## amorphous As2Se3 network, one NO molecule, at one cell's bottleneck, centred 1.96 Å from the nearest atom of the undisturbed glass, closest contact N to Se 2.66 Å
rev-vdW-DF2 on r²SCAN+rVV10 geometries results
remark: not checked against measurements; a learned potential made the glass; the search can miss sites where the gas takes an electron or reacts
barrier to permeation (highest point of the easiest path through the glass, relative to the free gas): 0.28 eV
barrier to diffusion (highest point of the easiest path through the glass, relative to the lowest site): 0.64 eV

## hydroxylated hexagonal La2O3(0001), with 10.0 OH per nm², band of the Hf-O stretch of OH bonded to Hf and two La (mixed with the skeletal bend at La bonded to eight O; one mode per cell) at the reacting site after the step O-HfCl3* + H2O → O-HfCl2(OH)* + HCl (earlier: HfCl4 binds at O-H and loses Cl as HCl), 1.2 nm² cell
rev-vdW-DF2 results
remark: not checked against measurements; one of several forms of this termination; the product may have lower forms; less sure, as it couples to atoms that were held
infrared intensity (per cell, field normal to the surface): 0.9 km/mol

## gaseous Rh(PF3)3, name: tris(trifluorophosphine)rhodium
binary-encounter-Bethe (BEB) theory on G0W0 levels//ωB97X-D3(BJ) results
remark: not checked against measurements
electron-impact ionization rate coefficient (Maxwellian electrons, kT = 2 eV): 5.3e-16 m³/s
electron-impact ionization rate coefficient (Maxwellian electrons, kT = 3 eV): 3.7e-15 m³/s
electron-impact ionization rate coefficient (Maxwellian electrons, kT = 5 eV): 2.3e-14 m³/s
electron-impact ionization rate coefficient (Maxwellian electrons, kT = 10 eV): 1.3e-13 m³/s

## beta-Ga2O3 in C2/m, Tc on Ga's site, charge +1, spin 3/2, on the Ga site with 6 O at a mean 2.00 Å, about Cs symmetry, nucleus: Ga with 4 O at 1.82 to 1.89 Å, 3.45 Å from the atom with the most spin, mean of 2 alike
HSE06 hybrid DFT results
remark: the isotropic part lacks core polarization
isotropic ⁶⁹Ga hyperfine coupling a: 9.51 MHz
axial ⁶⁹Ga hyperfine coupling b (A∥ = a + 2b): 0.83 MHz

## Nd-doped tetragonal (P42/nmc) HfO2 with Nd on 6.25% of cation sites and compensating vacancies on 1.56% of O sites, clamped to the polar phase's (111) plane at 0% biaxial strain, in its own lowest orientation, one quasi-random Hf30Nd2O63 cell
HSE06 on r²SCAN+rVV10 geometries results
remark: the same calculation in r2SCAN+rVV10 missed its lab check; the tetragonal cell is distorted, and is tetragonal only on average
energy relative to the polar Pca21 film: 26.8 meV per formula unit

## ZrC in #225, in tension along [100], other stresses relaxed
DFT (PBEsol) results
remark: past the first instability in r2SCAN
true tensile stress (at 10% tensile strain): 27.5 GPa
true tensile stress (at 12.5% tensile strain): 30.2 GPa
true tensile stress (at 15% tensile strain): 32.0 GPa
true tensile stress (at 17.5% tensile strain): 32.9 GPa
true tensile stress (at 20% tensile strain): 33.3 GPa
true tensile stress (at 22.5% tensile strain): 33.1 GPa

## rutile GeO2 in P42/mnm, Cu on Ge's site, charge -2, spin 1/2, about C2h symmetry, nucleus: Ge with 6 O at 1.83 to 1.96 Å, 3.38 Å from the atom with the most spin, mean of 2 alike
r²SCAN on HSE06 geometries results
remark: the isotropic part lacks core polarization
isotropic ⁷³Ge hyperfine coupling a: -3.05 MHz
axial ⁷³Ge hyperfine coupling b (A∥ = a + 2b): -0.22 MHz

## uncoated MgO(100) substrate, ordered monolayer of the alcohol C10H5F17O (R-OH → RO* + H*, R = 1H,1H,2H,2H-perfluorodecyl, H* on a surface anion), 3.25 molecules per nm², 2 per cell
optB88-vdW on rev-vdW-DF2 geometries results
remark: this kind of calculation missed its lab check; such changes were mostly too negative; protons moved, so the layer isn't quite the equation's product
change in work function on coating (the step in the vacuum level, with no band bending): 0.97 eV

## aqueous conversion of [Zr(C2H4NO2)(OH)2(H2O)3]⁺ (pentagonal bipyramidal, singlet, ligand bound by 1 amine N and 1 carboxyl O) to [Zr(C2H5NO2)(OH)3(H2O)]⁺ (octahedral, singlet, ligand bound by 2 carboxyl O, protonated at amine N), balanced by liquid water; ligand, in any protonation state: glycinate
PBE0-D3(BJ)/SMD//B3LYP-D4 with no outer waters results
remark: not checked against measurements
standard Gibbs energy change at 25 °C: 2.3 kJ/mol

## gas-phase dissociation SnH3(hmds)⁺ → SnH3⁺ + hmds, hmds: bis(trimethylsilyl)amido
ωB97M-V//ωB97X-D3(BJ) results
remark: not checked against measurements
dissociation energy at 0 K: 3.03 eV

## one Cl atom on free-standing monolayer h-BN with a four-atom hole (one B and its three neighbours)
rev-vdW-DF2 on r²SCAN+rVV10 geometries results
remark: barely checked against measurements
binding energy (at its deepest site, against the free atom, positive if bound): 2.14 eV
energy relative to ½ Cl2 (at its deepest site): -0.72 eV
energy relative to an adatom on the pristine sheet (at its deepest site): -1.39 eV

## polar orthorhombic (Pca21) Hf0.5Zr0.5O2 with Sr on 3.12% of the cation sites and W on 3.12% of the cation sites, stress-free, one quasi-random Hf15Zr15SrWO64 cell, uniform polarization reversal with the polar and spacer layers swapping roles
r2SCAN meta-GGA results
remark: not checked against measurements
switching barrier: 44.1 meV per formula unit
energy of the reversed state relative to the start, with the dopants left in place: 1.0 meV per formula unit
spontaneous polarization (half the charge switched along c): 49.8 μC/cm²